With r2SCAN, we obtain for orthorhombic Zr₂CoP (space group Amm2) a minimum Co–P interatomic distance of 2.39 Å, a minimum Zr–Co interatomic distance of 2.68 Å and a minimum Zr–P interatomic distance of 2.71 Å.
With r2SCAN, we obtain for CaLaRh2Al (space group Imm2) a minimum Rh–Al interatomic distance of 2.50 Å, a minimum La–Rh interatomic distance of 3.01 Å and a minimum Ca–Rh interatomic distance of 3.05 Å.